First-principles data

GGA-PBEsol gives rutile TiO2 with 2 La for Ti and 1 O vacancy in 8 formula units (lowest arrangement found, (101) film clamped to the lattice of MoO2, space group P1) (remark: not checked against measurements; the rutile cell is probably only metastable; the rutile cell is partly reconstructed; for one orientation of the dopants) a calculated energy band gap of 2.85 eV.
PBEsol at r²SCAN's lattice predicts that P on Si's site next to a vacancy of Si in alpha-quartz SiO2 (space group P3221) (charge -3, C1 symmetry, local vibrational mode: the 2nd highest of 2 found about its light atoms, mainly a stretch of O-P, in a phonon gap) (remark: its lab check passed, but had no case like this; further local modes may be missing) has a harmonic frequency ω of 939 cm^-1.
PBEsol on r²SCAN geometries gives Na migration by the interstitial mechanism in WSi2 (space group I4/mmm) (remark: not checked against measurements) a migration barrier within the (001) plane of 2.27 eV and an upper bound on the 3D migration barrier of 3.43 eV.
ωB97M-V/SMD//B3LYP-D4 with no outer waters gives [Co(CH₄N₂S)(H₂O)₅]2+ (solvent: water) (octahedral, quartet, ligand bound by 1 S; ligand, in any protonation state: thiourea) an energy of the highest occupied molecular orbital of -9.205 eV, a LUMO energy (may be a diffuse state) of 0.367 eV, a solvation energy from a continuum solvent model of -848.3 kJ/mol and a μ about the COM of 9.68 D.